{"formula": "NbSeBr₃", "sg": "P6₃/m", "xc": "HSE06", "computed smallest direct gap [eV]": 1.53}